Simulation summary

PBE+D3(BJ) run on 2H-TaS₂ (space group P6₃/mmc, No. 194), substitutional bismuth impurity at the sulfur site, substitution level 1/16 finished: average DOS within approximately ±0.4 eV of the Fermi level = 0.569 states/eV per atom